Computed values

| Formula | Symmetry | System | experiment | Theory | Remark | Result |
|---|---|---|---|---|---|---|
| Fe2GaAl2Te2 | P-3m1 | - | - | r2SCAN | - | shear elastic modulus 19 GPa; tensile modulus 48 GPa |
| Gd2Y2HO4TeF | I-4m2 | - | - | HSE06 | - | calculated smallest direct band-gap energy E_g,dir 2.42 eV; theoretical density 6.56 g/cm3; formation energy with respect to competing phases 30 meV/atom |
| ordered In0.8Ga0.2N | I-4 | (312) surface plane | - | r2SCAN | - | E_surf 1.59 J/m2 |
| Co2Al4O9 | P-3 | - | - | GW (G₀W₀@r2SCAN) | - | calculated band gap 2.49 eV |
| Co3Ni | Pm-3m | - | - | r2SCAN | - | theoretical density 9.14 g/cm3; formation energy with respect to competing phases 14 meV/atom; E_coh 4.72 eV/atom; D(E_F) 0.73 per eV per atom |
| Ta6Te5 | Cmcm | - | - | r2SCAN | - | transport spin polarization (negative if minority spins dominate) 0.00 %; minimum plasma frequency over all directions 0.32 eV; largest principal component of the r2SCAN plasma frequency tensor 1.96 eV; ρλ 75.3 10⁻¹⁶ Ω m²; resistivity–mean free path product along the most favorable axis 32.7 10⁻¹⁶ Ω m²; resistivity times electron mean free path along the axis where the product is largest 558.7 10⁻¹⁶ Ω m² |
| CaLaNd2Te4 | P4/mmm | - | - | r2SCAN, from the optical spectrum | - | plasma frequency ω_p of the free electrons 4.64 eV |
| Cs3LiZnGaSb3 | P-6 | - | - | HSE06+D3 | - | net magnetization 0.00 Bohr magnetons per atom |
| ZnS | P42/mnm | temperature: 300 | ZnS (zincblende, F-43m): thermal conductivity = 26.4 W/(m K) (273 K, natural mineral) | Boltzmann equation in the hybrid HSE06 | - | Tr(κ_ph)/3 at room temperature at the HSE06 level 18.2 W/mK; κ_L along the lowest-κ direction at room temperature (HSE06, BTE) 16.14 W/mK; ratio of maximum to minimum directional lattice thermal conductivity at room temperature from the Boltzmann transport equation with HSE06 1.38; phonon ⟨Γ/ω⟩ at room temperature (HSE06, BTE) 1.97 %; fractional contribution of the wave-like channel to κ_ph at room temperature (BTE, HSE06 force constants) 0.68 % |
| OF | C2/c | (11-2) surface | - | r2SCAN+rVV10 | - | E_surf 0.14 J/m2 |
| Sr2RuC18H18Br6 | P-1 | - | - | HSE06 | - | calculated band gap 2.98 eV |
| Mg2HfZr3N6 | C2/m | - | - | PBEsol | - | theoretical density 7.13 g/cm3; formation energy with respect to competing phases 36 meV/atom; D(E_F) 0.22 per eV per atom |
| Ag2Ru3Te6S | Pm | - | - | r2SCAN | - | theoretical density 8.20 g/cm3; formation energy with respect to competing phases 101 meV/atom; E_coh 3.70 eV/atom; D(E_F) 0.09 per eV per atom |
| ilmenite-type MgMnO3 | - | - | - | Boltzmann equation in r2SCAN+U | without scattering by spins | κ_lat anisotropy ratio (max/min) at room temperature from BTE calculations using r2SCAN with a Hubbard U correction 1.33; smallest principal value of the lattice thermal conductivity tensor at room temperature from the Boltzmann transport equation with r²SCAN+U 18.34 W/mK; κ_l,avg at room temperature from r²SCAN+U 22.4 W/mK |
| Cu3V4WO16 | P-1 | - | - | r2SCANh | - | calculated band gap 1.97 eV |
| HfTa2C3 | Immm | - | - | r2SCAN | - | net magnetization 0.00 Bohr magnetons per atom |
| HfTaNb2C2N2 | I4/mmm | - | - | anisotropic Eliashberg theory in PBEsol | - | T_c obtained by solving the anisotropic Eliashberg equations 16.9 K |
| Ge3Te2Se | P-3m1 | (10-12) surface plane | - | r2SCAN+rVV10 | - | E_surf 0.33 J/m2 |
| CoRh5V6O24 | P1 | - | - | r2SCAN+U | - | largest local moment 2.50 μB; μ_0M_s 0.07 T; abs(P(E_F)) 80 %; energy of the lowest non-ferromagnetic order relative to the ferromagnetic state 7 meV per magnetic atom |
| Nb6InSn | Pm-3 | gap: HSE06 | - | PBEsol, with independent particles | - | thickness needed to block 193 nm light to OD 3 46 nm; thin-film refractive index (n) at λ = 193 nm 1.51; k (film, λ = 193 nm) 2.33 |
| Mg2Ni3O8 | C2/m | - | - | r2SCAN+U | - | bulk elastic modulus 160 GPa |
| Fe4CoCu | P3m1 | - | - | r2SCAN | - | net magnetization 2.11 Bohr magnetons per atom |
| Cs5NiO4 | P21/c | - | - | r2SCAN+U | - | theoretical density 5.03 g/cm3 |
| ordered Sn0.5Ge0.5S | P21/c | - | - | r2SCAN+rVV10 | - | atomic volume 22.9 Å³/atom |